Simulation summary

According to r2SCAN-D4//ωB97X-D3(BJ), the gas-phase dissociative electron attachment e⁻ + GeCl2(SMe2) → GeCl2⁻ + Me2S (remark: not checked against measurements) has a thermochemical onset at 0 K of -0.63 eV. At the HSE06 ΔSCF level, a Si atom (bonded to 1 O at 1.64 Å and 3 Si at 2.32 to 2.34 Å; 2.4 Å into the Si from the interface) in a stack of model structure 3 for the SiO2-on-Si(001) system (remark: atoms' shifts narrowly missed their lab check; one small model of the interface; the frozen core made Si's shifts 12% too large in test molecules) shows a Si 2p XPS peak shift towards higher binding energy from the average position inside the elemental silicon of 0.52 eV. According to scalar-relativistic PBE0, an isolated pair of neutral P and Zn atoms (lowest electronic state found, head-on collision, by centre-of-mass energy) (remark: not checked against measurements) has a r_min at 1000 eV of 0.4771 Å and a r_min at 3000 eV of 0.3188 Å. According to LAK on r2SCAN geometries, an O atom (bonded to 3 In and 1 Ga; 3.35 Å from the defect) at interstitial H (charge -1; as a hydroxyl; nearest metals Zn at 2.5 Å, Ga at 2.5 Å, In at 2.7 Å, In at 2.8 Å and Ga at 3.0 Å) in amorphous In-Ga-Zn oxide (In:Ga:Zn = 3:2:1) (remark: such values missed their lab check; a learned potential made the glass; metals trap two of the electrons, and in HSE06 such forms are almost never as stable as charge +1) has an electric quadrupole coupling constant C_Q of the O-17 nucleus of -1.69 MHz. At the DD-RSH-CAM level, Nb_Ga in α-Ga2O3 (R-3c) (remark: less sure for a partly filled d or f shell; the host's gap may be too wide) shows a (2+/+) defect level above the top of the valence band of 4.49 eV, a (2+/+) defect level below the bottom of the conduction band of 1.41 eV, a (+/0) defect level above the top of the valence band of 5.38 eV and a (+/0) defect level below the bottom of the conduction band of 0.53 eV. At the ωB97M-V//ωB97X-D3(BJ) level, dissociative electron ionisation of an isolated PbOF molecule into PbO⁺, atomic fluorine and 2 outgoing electrons (remark: not checked against measurements) shows a thermochemical onset at 0 K of 11.92 eV. According to r2SCAN with semicore states, a Zn atom (bonded to 4 O at 1.93 to 2.03 Å) in amorphous gallium zinc oxide with an atomic Ga:Zn ratio of 1:2 (quenched sample no. 1, free of defects) (remark: such values missed their lab check; a learned potential made the glass) has a ⁶⁷Zn C_Q of -14.9 MHz. According to r2SCAN+rVV10, SiMe3(OH) adsorbed on a free monolayer of MoS2 (not dissociated, surface concentration 0.72E14 cm-2) has a Bader charge on the adsorbate (net, positive for electron loss) of 0.00 e and a vacuum level shift ΔE_vac due to adsorption of -0.25 eV. According to DFT (r2SCAN), the (Va_C–P_Si) defect complex in 4H-SiC (P6_3mc) (4H, q = -1, sites: C (4 Si at 1.89 Å) and Si (4 C at 1.89–1.90 Å)) (remark: the vacancy's electrons may be shared out unevenly) has a mean Bader charge on 2 Si atoms at 3.2 Å from the defect centre of 2.71 e, a mean Bader charge on 2 C atoms at 3.3 Å from the defect centre of -2.75 e, a q_Bader(Si) for one atom 3.7 Å from the defect center of 2.74 e, a q_Bader(C) for one atom 3.9 Å from the defect center of -2.71 e, a mean Bader charge on 2 C atoms at 4.0 Å from the defect centre of -2.75 e and a q_Bader(Si) for one atom 4.5 Å from the defect center of 2.73 e. According to hybrid DFT (HSE06), full-Heusler YPd2Pb (r2SCAN-optimized geometry) (remark: the lattice has imaginary phonons at 295 K in one or more functionals) has a G/A (ballistic) across (001) of 0.554 ×10¹⁵ S/m², a G/A (ballistic) across (110) of 0.553 ×10¹⁵ S/m² and a G/A (ballistic) across (111) of 0.564 ×10¹⁵ S/m². According to r2SCAN+rVV10, the reaction MoCl5 → MoCl4* + Cl* (with one of the surface's O pulled off it and onto the Mo in the product's settled form, so that the unit has no bond to the surface) on amorphous Al2O3 surface bearing 7.2 OH groups per nm² (lateral cell area: 1.11 nm²) (remark: this method missed its lab check on barriers; a higher saddle may lie on the way; one patch of a glass that a learned potential made; other bonds change too; the slab has a lower form) has an ETS relative to the separated reactants of -1.76 eV. At the r2SCAN with half a core hole level, the O atom (of those within 4 Å) whose 1s level changes most at an O vacancy (charge 0) in amorphous InGaZnO4 (remark: such values missed their lab check; a learned potential made the glass; some sites may ionize in a larger cell; some sites include a lasting rearrangement of the glass) shows a shift of the centroid of the O K-edge absorption (relative to the same atom without the defect, mean over the 5 sites where it's bonded to 1 In, 1 Ga and 2 Zn) of -0.32 eV and a defect-induced shift of the O K-edge XANES centroid for the same atom (mean of the 4 sites with 1 In + 3 Zn coordination) of -0.36 eV. According to DFT (LDA), anatase-phase TiO2 in which tellurium replaces 1 of the titanium atoms in 16 formula units (stress-free, space group P-4m2, the ideal anatase cell's axes a ≤ b, single domain at 0 K and fixed strain) (remark: the same calculation in r2SCAN+rVV10 missed its lab check; functionals give different space groups; the gap is narrow, which makes responses unsure) has a smallest eigenvalue of the static dielectric tensor of 30.4, an intermediate principal value of the static permittivity tensor of 64.8 and a maximum static dielectric eigenvalue ε_max of 64.8. At the optB88-vdW//r2SCAN+rVV10 level, the reaction Si(nBu)(OH)3 → C4H11O3Si* + H* (by C-H scission; Si(nBu)(OH)3 = butyltrihydroxysilane) on bare (0001) face of ruthenium (lateral cell area: 1.01 nm²) (remark: r2SCAN+rVV10 missed its lab check on barriers; crowded by its periodic images) shows an activation energy from the adsorbed state of 0.67 eV and an ETS relative to the separated reactants of -0.76 eV. At the r2SCAN on r2SCAN+rVV10 geometries level, a surface Ir atom (bonded to 9 Ir, and to Al of the adsorbate; 1.2 Å below the adsorbate-free surface's top heavy atom) beside reacted AlMe2(OiPr) (split into C4H10AlO (on Ir and O) and CH3 (on O)) on Ir(111)-(2×2) with 0.25 ML of O in fcc sites (at a coverage of 0.98/nm²) (remark: other products may be lower) shows a Bader atomic charge q(Ir) in the electronic ground state of -0.56 e and a q_Bader(Ir) with the core hole (hole charge included) of -0.67 e. At the r2SCAN with HSE06 band edges level, Y on Si's site in β-Si3N4 (P63/m) (in the growth that favours it most, with chemical potentials relative to the elements of -3.21 eV for Y and -1.6 eV for Si) (remark: not converged with the cell's size; not checked against measurements) shows an E_form at the VBM (q = 0) of 5.10 eV, an E_form at the VBM (q = -1) of 6.21 eV and an energy of defect formation with the Fermi level at the gap centre of 3.33 eV. According to HSE06 on r2SCAN geometries, heavily beryllium-doped ZnO (P63mc, 6.25% of the zinc replaced, 2.6×10²¹ dopant atoms/cm³) (periodic charge-neutral doping, pristine r2SCAN lattice constants, SOC not included) (remark: not checked against measurements) has a dopant scattering strength for electrons 1.05 eV from the band edge at scattering vector 0.60 Å⁻¹, as rms matrix element times cell volume of 37 eV Å³. At the DFT (PBEsol) level, a (001)-oriented TiO2/GeO2 superlattice in the rutile structure (1 and 1 cation planes in turn, stress-free, space group Cmmm, the ideal rutile cell's axes a ≤ b, single domain at 0 K and fixed strain) (remark: the same calculation in r2SCAN+rVV10 missed its lab check; undoped rutile TiO2 comes out much too soft) shows a smallest eigenvalue of the static dielectric tensor of 26.7, an intermediate principal value of the static permittivity tensor of 38.1 and a maximum static dielectric eigenvalue ε_max of 179. According to DFT (r2SCAN), substitutional F on the Si site at a stacking fault on the (110) plane in WSi2 (I4/mmm) (one half-crystal displaced by 1/4[1-11] relative to the other) (remark: not checked against measurements; a lower structure may be missing) has a segregation energy at the site closest to the fault plane (negative = bound) of -0.291 eV. According to scalar-relativistic ωB97M-V, an isolated neutral Cu–Pb atom pair (lowest-lying state found, measured from the free-atom dissociation limit) (remark: not checked against measurements; lacks spin-orbit coupling, which matters here) has a pair potential V(r) at r = 1 Å of 199.4 eV, a pair potential V(r) at r = 1.1 Å of 125.9 eV, a pair potential V(r) at r = 1.2 Å of 79.15 eV, a pair potential V(r) at r = 1.3 Å of 49.95 eV, a pair potential V(r) at r = 1.4 Å of 31.55 eV and a pair potential V(r) at r = 1.5 Å of 19.82 eV. At the DFT (r2SCAN) level, N_i migration in RhSi (Pnma) (remark: not checked against measurements) shows a migration barrier for 3D diffusion without ZPE correction of 1.71 eV and an Em (3D diffusion, with ZPE) of 1.67 eV. At the r2SCAN ΔSCF on r2SCAN+rVV10 geometries level, a surface O atom (bonded to 2 H and Hf; donating an H bond to O; 0.1 Å above the adsorbate-free surface's top heavy atom) beside reacted HCl (split into Cl (on Hf) and H (on O)) on hydroxylated monoclinic HfO2(-111), with 2.3 terminal OH and 2.3 bridging OH per nm² (coverage 0.76 per nm²) (remark: its lab check passed, but had no case like this; other products may be lower) shows an O 1s binding energy (referenced to the vacuum level of the adsorbate-free surface, calibrated to one measured line) of 538.76 eV, a ΔEB(O 1s) relative to the substrate line of 3.56 eV, an O 1s CLS in the initial-state approximation, relative to the substrate peak of 1.68 eV and a screening component of the substrate-referenced oxygen 1s binding-energy shift of 1.88 eV. At the PBEsol on r2SCAN+rVV10 geometries level, an unsupported (001) nanosheet comprising 2 cationic layers of t-Hf0.5Zr0.5O2 (P42/nmc) (3.6 x 3.6 x 5.2 Å reference cell for hkl, interleaved Hf and Zr planes, top and bottom surfaces each with 2 H2O adsorbed per 26 Å² cell) (remark: not checked against measurements; the film left that phase as it relaxed, and what it became depends on the search; sensitive to the arrangement of H) shows a magnitude of the vacuum-level offset between the two faces of 0.01 eV. According to transition-state theory on rev-vdW-DF2//r2SCAN+rVV10, the reaction O-H* + SiH2Cl2 → O-SiH2Cl* + HCl (first ligand exchange) on OH/H-terminated Si(100)-(2×1) (one of each per dimer, all OH on the same side of the dimer row) (periodic cell with a 1.18 nm² cross section) (remark: r2SCAN+rVV10 missed its lab check on barriers) has a common logarithm of the rate coefficient in s⁻¹ for reaction from the adsorbed state at T = 300 °C of 8.0 and a common logarithm of the rate coefficient in s⁻¹ for reaction from the adsorbed state at T = 400 °C of 8.5.